DFT results

YZr2Co9 (space group R-3m) was studied in r²SCAN, where its on-site magnetic moment m_Y equals -0.22 μ_B and its on-site magnetic moment m_Zr equals -0.44 μ_B. CsCr5Se8 (space group C2/m, No. 12) was studied in r²SCAN shifted to the HSE06 gap, where its refractive index (589 nm, 12° from c) equals 2.94, its RI at 589 nm (along b) equals 3.29 and its refractive index at 589 nm for light polarized at 26° to a equals 3.53. UI2Cl (space group Cmcm, No. 63) was studied in r²SCAN+rVV10, where its total magnetic moment per atom equals 0.8 μB/atom. Li2BaZrF8 (space group I-4, No. 82) was studied in r²SCAN, where its nearest-neighbour bond length d(Li–F) equals 1.91 Å, its nearest-neighbour bond length d(Zr–F) equals 2.08 Å and its nearest-neighbour bond length d(Ba–F) equals 2.57 Å. Mg3Ag8 (space group C2/m, No. 12) was studied in r²SCAN, where its nearest-neighbour bond length d(Mg–Ag) equals 2.87 Å and its NN Ag–Ag separation equals 2.88 Å. Within r²SCAN, Cs2CeNp3O12 (space group R-3m, No. 166) is found to have a magnetisation μ0M of 0.034 T. AuPSe (space group Pca21, No. 29) was studied in r²SCAN+rVV10, where its nearest-neighbour bond length d(P–Se) equals 2.29 Å and its nearest-neighbour bond length d(Au–P) equals 2.37 Å. Within r²SCAN, BaRhP (space group P213, No. 198) is found to have a free-carrier plasma energy without interband screening of 2.27 eV, a lowest plasmon energy of 12.15 eV, a solar energy absorption of an opaque layer of 53 %, a visible transmittance T_vis at a film thickness of 10 nm of 27 % and a mean imaginary dielectric constant ε₂ due to interband transitions at wavelengths of 800 to 2500 nm of 22. NaMgNpCl6 (space group P-31c, No. 163) was studied in r²SCAN+U, where its energy above hull (E_hull) equals 50 meV per atom and its ρ_calc equals 3.41 g cm⁻³. Cs2LiPuCl6 (space group Fm-3m, No. 225) was studied in r²SCAN+U, where its on-site magnetic moment m_Pu equals 4.70 μ_B. Within r²SCAN, BaRhPd2Ga4 (space group R-3m, No. 166) is found to have an occupation n_4s per Ga atom of 1.2, a normalized first moment of the occupied Ga 4s projected density of states about EF of -6.54 eV, an occupation n_4p per Ga atom of 2.2 and a normalized first moment of the occupied Ga 4p projected density of states about EF of -3.31 eV. CeWO5 (space group C2/c) was studied in r²SCAN, where its occupation n_5d per Ce atom equals 1.3, its Ce 5d-band center vs. VBM (occupied states) equals -3.09 eV, its occupation n_4f per Ce atom equals 0.9, its Ce 4f-band center vs. VBM (occupied states) equals -1.58 eV, its occupation n_5d per W atom equals 3.0 and its W 5d-band center vs. VBM (occupied states) equals -4.40 eV.